Formula, Space group, Theory, N(E) within ~0.2 eV of E_F [states/eV per atom], Energy relative to the CsCl-type phase [meV per atom]
AgZn, R-3m, PBE+D3(BJ), 0.286, 23.66